DFT results

We ran PET-OMat-S (machine-learned potential) on tetragonal Zr₂PdNiCu₂In₂ (P-4m2) and found that its minimum optical phonon frequency ω_min at the Γ point (imaginary modes negative) is 43.56 cm^-1.
We ran DFT (PBEsol) on trigonal Ti₂Nb₃CrN₆ (P3m1) (on the lattice of Hf2Nb3CrN6) and found that its mean nearest-neighbour (NN) spacing is 2.158 Å and its mean distance between the titanium site and the 6 closest atoms is 2.164 Å.